First-principles data

| formula | space group | method | result |
|---|---|---|---|
| MgCdZn3Se5 | R3m | PET-MAD-S 1.6 (machine-learned potential) | Hill shear modulus 22.76 GPa; polycrystalline Young's modulus (Hill) 59.91 GPa; C11 88.77 GPa; C12 37.02 GPa; C13 33.40 GPa; C33 104.2 GPa |
| SrMg2Sb2 | I4/mmm | HSE06 | E_onset (α = 10 μm⁻¹) 2.112 eV; optical reflectivity at a wavelength of 589 nm 39.71 %; refractive index at a wavelength of 589 nm 4.358; extinction coefficient k at 589 nm 0.452; refractive index at a wavelength of 193 nm 0.974; extinction coefficient k at 193 nm 2.086 |